First-principles data

compound	space group	system	functional	remark	result
SrCa₂SbN	P4/mmm	free holes	HSE06+SOC	-	thermoelectric power at 300 K and a carrier density of 1e+18 cm⁻³ 383 μV K⁻¹; thermoelectric power at 300 K and a carrier density of 1e+19 cm⁻³ 194 μV K⁻¹; thermoelectric power at 300 K and a carrier density of 1e+20 cm⁻³ 60 μV K⁻¹
beta-MgCl₂	P-3m1	-	r²SCAN+rVV10	without LO-TO splitting	highest optical phonon frequency at Γ 351 cm^-1
skutterudite CoP₃	-	-	r²SCAN	-	square root of the per-axis mean-square displacement (MSD) of Co at 298 K 0.049 Å; square root of the per-axis mean-square displacement (MSD) of P at 298 K 0.058 Å
Au₂In₂Se₃S	C2	-	r²SCAN+rVV10 and r²SCAN	signs depend on the cell's orientation	piezoelectric charge coefficient d14 4.2 pC/N; piezoelectric charge coefficient d16 5.8 pC/N; piezoelectric charge coefficient d21 4.4 pC/N; piezoelectric charge coefficient d22 -2.7 pC/N; piezoelectric charge coefficient d23 -2.9 pC/N; piezoelectric charge coefficient d25 6.9 pC/N